{"formula": "orthorhombic zirconium rhodium arsenide (ZrRhAs)", "sg": "Pnma", "case": "(010) surface plane, film thickness 5.9 Å", "xc": "MACE-MPA-0 (machine-learned potential)", "surface energy σ [J/m2]": 1.64}
{"formula": "tetragonal copper phosphide (Cu8P)", "sg": "I4/mmm", "case": "(100) surface plane, film thickness 7.6 Å", "xc": "HSE06", "remark": "doubtful: it includes the strain energy of another functional's geometry", "surface energy σ [J/m2]": 1.25}
{"formula": "trigonal Sr-Mg-Au-Ga compound SrMgAu2Ga2(10-10)", "sg": "P-3m1", "case": "film thickness 3.9 Å", "xc": "r²SCAN+SOC", "remark": "doubtful: it includes the strain energy of another functional's geometry", "surface energy σ [J/m2]": 1.09}
{"formula": "ScPdIn2", "sg": "C2/m", "case": "(110) surface, 11.2 Å film", "xc": "r²SCAN", "surface energy σ [J/m2]": 1.08}